Simulation summary

DFT (r2SCAN) predicts that ZrHgF$_5$ (P2$_1$/c) has a cell volume per atom of 14.7 Å^3/atom.

DFT (r2SCAN) gives TiCrCuS$_4$ (Ima2) a cell volume per atom of 17.5 Å^3/atom.

DFT (r2SCAN) gives SnGaPt$_5$ (P4/mmm) a cell volume per atom of 16.4 Å^3/atom.

r²SCAN+rVV10 gives ScKFr$_2$Cl$_6$ (Fm$\bar{3}$m) a cell volume per atom of 32.0 Å^3/atom.

DFT (r2SCAN) predicts that Y$_4$SiCSb (Cmcm) has a cell volume per atom of 24.7 Å^3/atom.

DFT (r2SCAN) predicts that Al$_2$Nb$_3$Ti$_3$ (Pmmm) has a cell volume per atom of 16.9 Å^3/atom.

DFT (r2SCAN) predicts that Al$_4$Au$_2$La (Pnma) has a cell volume per atom of 19.1 Å^3/atom.

r²SCAN+rVV10 predicts that ordered KBr$_{0.75}$Cl$_{0.25}$ (Cmmm) has a cell volume per atom of 33.8 Å^3/atom.